Calculated properties

Within r2SCAN, Na2CuP4O12 (space group C2/c) is found to have a formation energy per atom of -2.2 eV/atom.

Ca(O2)2 (calcium superoxide) (space group I4/mmm) was studied in r2SCAN, where its cell volume per atom equals 13 Å3/atom.